Crystal, System, Method, Remark, Result
initially clean GaAs(110) after adsorption of 4.4 Cl atoms per nm², "reaction Cl(g) → Cl(surface), surface area of 1.35 nm² per cell", r2SCAN+rVV10, "this method missed its lab check on metals; a rebuilt layer, which a real surface needn't reach", mean energy of reaction for building up this coverage from zero -3.24 eV
V_O in a-InGaZnO4 (cooling rate 3 K/ps), "168-atom supercell, sample 4", HSE06 (relaxed in HSE06) + transition-state theory with r2SCAN prefactors, a learned potential made the glass; not checked against measurements, "log10 of the defect diffusivity in cm²/s, charge +2, 100 °C -29.4; log10 of the defect diffusivity in cm²/s, charge +2, 200 °C -23.1; log10 of the defect diffusivity in cm²/s, charge +2, 300 °C -19.0; log10 of the defect diffusivity in cm²/s, charge +2, 400 °C -16.2"
L12 Al3Lu, r²SCAN geometry, r2SCAN + SOC + Boltzmann transport with a constant mean free path, not checked against measurements, "orbital MR (B ⊥ I, Bλ = 100 T nm, three-axis average) 0.71 %; orbital MR (B ⊥ I, Bλ = 1000 T nm, three-axis average) 20 %; ordinary (orbital) longitudinal magnetoresistance averaged over three axes at a field–mean-free-path product of 100 T nm 0.39 %; ordinary (orbital) longitudinal magnetoresistance averaged over three axes at a field–mean-free-path product of 1000 T nm 13 %"
reaction Cr(CO)2(g) → Cr(CO)(g) + CO(g), -, B2GP-PLYP-D3(BJ)//ωB97X-D3(BJ), not checked against measurements, BDE at 0 K 0.43 eV